First-principles data

amorphous InGaZnO4 cooled from the melt at 270 K/ps, O atom (bonded to 2 In and 2 Zn; 4.00 Å from the defect) at an O vacancy holding one H (charge -1; as H on metal; the missing O was bonded to 2 In, 1 Ga and 1 Zn; nearest metals In at 1.9 Å, Ga at 1.9 Å, Zn at 2.0 Å, In at 2.7 Å and Ga at 3.6 Å)
functional: HSE06 on r2SCAN geometries
remark: such values missed their lab check; a learned potential made the glass; it may ionize in a larger cell; metals trap two of the electrons, and in HSE06 such forms are almost never as stable as charge +1
electric quadrupole coupling constant C_Q of the O-17 nucleus: -3.69 MHz

amorphous In2O3, O atom (bonded to 4 In; to 3 In without the defect; 2.83 Å from the defect) at an O vacancy holding two H (charge 0; as two H on metals; the missing O was bonded to 4 In; nearest metals In at 2.0 Å, In at 2.1 Å, In at 2.9 Å, In at 3.2 Å and In at 3.6 Å)
functional: r2SCAN meta-GGA
remark: such values missed their lab check; a learned potential made the glass; the structure isn't a minimum in HSE06
electric quadrupole coupling constant C_Q of the O-17 nucleus: 3.47 MHz
electric field gradient asymmetry parameter: 0.43